According to r2SCAN, monoclinic La2Pd5PtSi (Cm, #8) (lattice parameters set to Y2Pd5PtSi values) has a mean nearest-neighbour distance of 2.499 angstrom and an average distance from the La site to its 15 nearest neighbors of 3.160 angstrom.